First-principles data

PBE0-D4//rev-vdW-DF2 gives solid Ir(C7H5O2)(CO)2 (C7H5O2 has SMILES O=c1cccccc1[O-]) (molecular crystal, space group P21/c, 4 formula units per primitive cell, hypothetical packing copied from the Rh analogue) (remark: the same calculation in rev-vdW-DF2 missed its lab check on differences between like compounds) a static energy of sublimation ΔE_sub, phonons and molecular vibrations excluded of 111.9 kJ/mol, a Δ_subH at 298 K (approximated by static Δ_subE − 2RT) of 107.0 kJ/mol and a change in D4 dispersion energy on sublimation (static, gas minus crystal) of 117.7 kJ/mol.
rev-vdW-DF2 gives Ru(CH3C(O)CHC(CH2)O) on the Ru(0001) surface a net QTAIM charge on the adsorbate of -0.60 e, an adsorbate-induced work function change, one adsorbate per 1.02 nm² of -0.76 eV and a highest harmonic vibrational frequency of the adsorbate of 3066 cm^-1.
scalar-relativistic ωB97M-V gives an isolated pair of neutral Cs and W atoms (lowest electronic state found, relative to the separate atoms) (remark: not checked against measurements) a pair interaction energy at an interatomic distance of 0.9 Å of 503.4 eV, a pair interaction energy at an interatomic distance of 1 Å of 323.0 eV and a pair interaction energy at an interatomic distance of 1.1 Å of 210.7 eV.
PBEsol on HSE06 geometries predicts that an Ag dopant on a Zn site in wurtzite ZnO (charge +1, spin 1, about Cs symmetry, nucleus: Zn with 4 O at 1.95 to 2.03 Å, 3.24 Å from the atom with the most spin) has a ⁶⁷Zn quadrupolar coupling constant CQ of 11.5 MHz and a N↑ − N↓ in the atom's Voronoi cell of 0.009 electrons.
r2SCAN meta-GGA gives a Ca dopant on a Si site in 3C-SiC (charge +1, 3 unpaired electrons) a Ca off-centering distance d_off of 0.03 Å.
CCSD(T)//PBE0-D3(BJ) predicts that the gas-phase reaction ZrI(NMe2)3 → ZrI(NMe2)2 + NMe2 (remark: not checked against measurements) has a bond dissociation enthalpy, ΔH_298 of 390.2 kJ/mol.
RPBE + defect scattering theory gives Cl on Si's site in Ni2Si (Pnma) (remark: not checked against measurements) a direction-averaged residual resistivity per atomic percent in the dilute limit of 30.1 μΩ cm per at.%.
LAK on r2SCAN geometries predicts that an O atom (bonded to 1 In and 2 Ga; 3.62 Å from the defect) at an O vacancy (charge 0; the missing O was bonded to 3 In; nearest metals In at 1.7 Å, In at 1.9 Å, In at 2.0 Å, Zn at 3.1 Å and Zn at 3.4 Å) in a-InGaZnO4 at a low density of 4.75 g/cm³ (remark: such values missed their lab check; a learned potential made the glass) has a C_Q(¹⁷O) of 5.06 MHz.
r2SCAN + Boltzmann transport predicts that L10 MgIn (remark: this method missed its lab check) has an electron-phonon resistivity at 295 K along [100] of 5.00 μΩ-cm, an electron-phonon resistivity at 295 K along [001] of 6.11 μΩ-cm and an orientationally averaged phonon-limited resistivity at 295 K of 5.32 μΩ-cm.
r2SCAN+rVV10 gives Pd adatom on free-standing 1L 1H-MoSe2 with a V_Mo + 3V_Se defect complex of adjacent sites, cut from the upper face (at the transition state for passing through) an E_def of the sheet of 0.34 eV.
PBE0-D3(BJ)/SMD//B3LYP-D4 with no outer waters and a literature proton hydration energy predicts that the aqueous half-reaction [CuF2(H2O)4] + e⁻ ⇌ [CuF2]⁻ + 4 H2O (remark: the same calculation in ωB97M-V/SMD missed its lab check; the method's mean absolute error on like measurements is 0.38 V) has an E° vs SHE of 0.26 V.
r2SCAN-D4/SMD//B3LYP-D4 with 12 explicit outer waters gives the aqueous equilibrium [Fe(H2O)6]³⁺ + C2O4²⁻ ⇌ [Fe(C2O4)(H2O)4]⁺ + 2 H2O (ligand, in any protonation state: oxalate) (remark: the same calculation in ωB97M-V/SMD missed its lab check; the method's mean absolute error on like measurements is 1.9 log units) a log stability constant (log₁₀ K) at 25 °C of 11.6.
r2SCAN meta-GGA predicts that Ag diffusion by exchange with a vacancy in Ta2C (P-3m1, trigonal) (on Ta's site, paired with a vacancy of Ta) (remark: this method missed its lab check) has an activation energy for diffusion with a frozen-in vacancy concentration of 2.57 eV.
r2SCAN-D4//ωB97X-D3(BJ) gives gaseous WI6 (name: tungsten hexaiodide) (remark: not checked against measurements; the neutral has a lower form) an ionisation energy (vertical) of 8.11 eV, an adiabatic ionization energy (rearranged cation) of 7.52 eV and an adiabatic electron affinity of 3.95 eV.
r2SCAN meta-GGA predicts that carbon in place of silicon close to where SiO2 meets the polar surfaces of the 4H polytype of SiC (0.8 Å into the 4H-SiC from interface 1, the Si face, (0001), of 4H-SiC against SiO2, at a site bonded to 3 C + 1 O) (remark: one site in one model; one charge is only metastable; not converged with the cell's size; the same calculation in HSE06 missed its lab check) has a thermodynamic charge-state transition energy (-1/-2) measured from the valence band top of 4H-SiC of 2.61 eV.
HSE06 + transition-state theory with a kT/h prefactor gives an O vacancy near the interface of monoclinic HfO2(001) on amorphous SiO2 (6.0 Å into the amorphous SiO2 from interface 1, total charge 0, reaction: Si-Si + a free H atom → Si• + H-Si, or a bridge of H) (remark: one path at one site in one model; not checked against measurements) a common logarithm of the zero-point-corrected back-reaction rate in s⁻¹ at 125 °C of 6.8 and a common logarithm of the zero-point-corrected back-reaction rate in s⁻¹ at 400 °C of 9.5.